DFT results

formula & symmetry & system & functional & D(E) averaged from about 0.2 eV below to about 0.2 eV above E$_{F}$ [states/eV per atom] \\
\hline
YAu$_{4}$Sn & P4/mmm, No. 123 & (110) surface, film thickness 10.3 Å & HSE06 & 0.333 \\